Within r2SCAN, the (10-10) surface of Mg6GaSn2 [P-62m] (remark: on (10−10), next to Mg) is found to have an activation barrier E_a for dissociative adsorption of H2(g) calculated with the r2SCAN functional of 0.78 eV, a H2 dissociation TS energy (r2SCAN) of 0.78 eV and a DFT-r2SCAN energy of side-by-side H2 dissociation products of -0.59 eV.
Within r²SCAN+rVV10, orthorhombic Rb6Si10O23 [Amm2, orthorhombic] is found to have a bulk elastic modulus of 43 GPa.
Within r²SCAN+rVV10, a neutral vacancy on the tellurium sublattice (V_{Te}) in rhombohedral Bi2SbTe [R-3m, rhombohedral] (Te-rich conditions) is found to have a ΔE_f of 0.3 eV.
Ca2CdP2 [Cmc21] was studied in r2SCAN, where its heat of formation equals -1.1 eV per atom.
rock-salt HoTe [Fm-3m, cubic] (spin-paired calculation) was studied in r²SCAN+rVV10, where its D_calc equals 8.65 g cm⁻³ and its DOS(E_F) equals 0.526 per eV per atom.
orthorhombic HoPtGe [Pnma, orthorhombic] was studied in r2SCAN, where its volume equals 19 Å³ per atom.
Within the study of adsorption in HSE06 (starting from r²SCAN's structures), the (112) facet of orthorhombic Ir2ZrSi [Cmcm, orthorhombic] is found to have an adsorption energy E_ads of H at the HSE06 level of -1.045 eV.
The (101) surface of Sr5Au2O8 [I4/mmm] was studied in r2SCAN, where its ionization potential equals 4.7 eV.
C8F8 [I41/a] was studied in r²SCAN+rVV10, where its modulus of rigidity (G) equals 5 GPa and its elastic modulus equals 13 GPa.
Within r2SCAN, cubic YPaRh2 [Fm-3m, cubic] is found to have a net magnetization of 0.1 μB per atom.
Ta4Os [R-3m] was studied in r2SCAN, where its modulus of rigidity (G) equals 92 GPa and its elastic modulus equals 244 GPa.
Within r²SCAN+rVV10, orthorhombic BiTiNbO6 [Pna21, orthorhombic] is found to have a volume of 12 Å³ per atom.
triclinic ordered BeCdSn2As0.125P3.875 [P1, triclinic] was studied in r²SCANh, where its computed E_g equals 1.7 eV.
The (0001) facet of trigonal TiRhZn [P-3m1, trigonal] was studied in r2SCAN, where its vacuum work function equals 4.6 eV.
Within r²SCAN+rVV10, orthorhombic LiInSe2 [Pna21, orthorhombic] is found to have a modulus of rigidity (G) of 14 GPa and an elastic modulus of 38 GPa.
Within r2SCAN, the (001) facet of monoclinic Zr8O2N3 [C2/m, monoclinic] is found to have a specific surface energy of 1.8 J m-2.
Within r2SCAN, hexagonal Ba3Ta6Si4O26 [P-62m, hexagonal] is found to have a net magnetization of 0.0 μB per atom.
Within HSE06+D3, In2GeSe [I-42d] is found to have a volume of 28 Å³ per atom.
Within HSE06, rhombohedral CsTe2O6 [R-3m, rhombohedral] is found to have a net magnetization of 0.0 μB per atom.
Rb2CdO2 [Pbcn] was studied in HSE06, where its computed smallest direct gap equals 2.71 eV.
Within r2SCAN, the (10-11) facet of V2GaC MAX phase is found to have a specific surface energy of 2.3 J m-2.
Within r²SCAN+rVV10, the (10-1) facet of monoclinic Ti6ON5 [C2/m, monoclinic] is found to have a vacuum work function of 2.6 eV.
triclinic Bi(N3)3 [P-1, triclinic] was studied in HSE06+D3, where its volume equals 14 Å³ per atom.
Within an optimally tuned hybrid (PBE-based, with a spin-orbit correction), bismutocolumbite (BiNbO4) is found to have a computed E_g^dir − E_g (optimally tuned hybrid) of 0.11 eV.